Calculated properties

crystal & case & method & remark & result \\
\hline
hydroxylated monoclinic ZrO$_{2}$(-111) facet bearing 4.5 bridging OH groups per square nanometer & reaction Ru(tmm)(CO)3 → Ru(tmm)(CO)2* + CO (Ru(tmm)(CO)3 = tricarbonyl(trimethylenemethane)ruthenium), lateral cell area: 1.33 nm² & r2SCAN+rVV10 & - & Ru–O separation at the saddle point for the bond that forms 2.69 Å; d$_{TS}$(Ru–C) of the bond cleaved in the reaction 2.57 Å; lower bound on ν$_{imag}$ of the transition state 133 cm^-1 \\
clean (001) surface of C54-type TiSi$_{2}$ & reaction Ru(acac)2(CO)2 → Ru(acac)(CO)2* + acac* (with further changes of bonds; Ru(acac)2(CO)2 = bis(acetylacetonato)dicarbonylruthenium), lateral cell area: 1.57 nm² & r2SCAN+rVV10 & crowded by its periodic images; other bonds change too; the slab has a lower form & shorter of the two scissile ruthenium–oxygen bond distances at the transition state 2.23 Å; ruthenium–oxygen distance in the transition state for the longer of the two such bonds broken in the reaction 3.33 Å; lower bound on ν$_{imag}$ of the transition state 34 cm^-1; zero-point correction to the TS energy referenced to the separated reactants -0.09 eV \\